First-principles data

NbTaC2 (space group R-3m) ((0001)-plane biaxial strain: +1.5%) was studied in DFT-PBE, where its out-of-plane strain normal to (0001) equals -1.055 %.